Simulation summary

DFT (LDA) run on Lu-doped wurtzite GaN with Lu on 33.3% of cation sites, (0001) film at -1% biaxial strain, one quasi-random Ga32Lu16N48 cell, single domain (remark: not checked against measurements) finished: elastic tensor component C11 = 271 GPa, elastic tensor component C12 = 145 GPa, elastic tensor component C13 = 129 GPa, elastic tensor component C33 = 245 GPa, elastic tensor component C44 = 64 GPa
hybrid DFT (HSE06) run on Ni5La2B4 (C2/m), r2SCAN structure, axes b < c < a finished: resistivity-mean free path product ρλ in the constant-λ approximation (from the orientationally averaged conductivity) = 26.2 ×10⁻¹⁶ Ω m²